DFT results

wurtzite GaN with As on 4.17% of the anion sites, stress-free, Ga48N46As2 cell; r2SCAN+rVV10 (remark: not checked against measurements); piezoelectrically stiffened longitudinal sound velocity along the c axis: 7.97 km s⁻¹
wurtzite GaN with P on 2.08% of the anion sites, stress-free, Ga48PN47 cell; DFT-HSE06 (remark: not checked against measurements); piezoelectrically stiffened longitudinal sound velocity along the c axis: 8.12 km s⁻¹
Mg-substituted wurtzite ZnS (25% cation-site substitution), zero stress, one Zn36Mg12S48 special quasirandom structure (SQS); DFT-PBEsol (remark: not checked against measurements); piezoelectrically stiffened longitudinal sound velocity along the c axis: 5.96 km s⁻¹
wurtzite ZnO with Zr on 4.17% of the cation sites and compensating vacancies on 4.17% of the cation sites, stress-free, one quasi-random Zn44Zr2O48 cell; DFT-r2SCAN (remark: not checked against measurements); piezoelectrically stiffened longitudinal sound velocity along the c axis: 5.58 km s⁻¹
calcium- and zirconium-codoped wurtzite GaN, with 16.7% and 16.7% of cation sites occupied, respectively, (0001) film, biaxial strain ε = +2%, one quasi-random cation arrangement in a Ga32Ca8Zr8N48 cell; DFT-PBEsol (remark: not checked against measurements); piezoelectrically stiffened longitudinal sound velocity along the c axis: 6.21 km s⁻¹
Li-doped wurtzite ZnO with 4.17% cation substitution and compensating O vacancies on 2.08% of O sites, zero stress, one Zn46Li2O47 special quasirandom structure (SQS); DFT (LDA) (remark: not checked against measurements); piezoelectrically stiffened longitudinal sound velocity along the c axis: 6.37 km s⁻¹
calcium- and niobium-codoped wurtzite GaN, with 25% and 12.5% of cation sites occupied, respectively, zero stress, one Ga30Ca12Nb6N48 special quasirandom structure (SQS); DFT-PBEsol (remark: not checked against measurements); piezoelectrically stiffened longitudinal sound velocity along the c axis: 5.64 km s⁻¹
calcium- and hafnium-codoped wurtzite Al0.67Sc0.33N, with 4.17% and 4.17% of cation sites occupied, respectively, zero stress, one Al28Sc16Hf2Ca2N48 special quasirandom structure (SQS); DFT-PBEsol; piezoelectrically stiffened longitudinal sound velocity along the c axis: 7.75 km s⁻¹
Ca-substituted wurtzite ZnS (25% cation-site substitution), zero stress, one Zn36Ca12S48 special quasirandom structure (SQS); r2SCAN+rVV10 (remark: not checked against measurements); piezoelectrically stiffened longitudinal sound velocity along the c axis: 4.99 km s⁻¹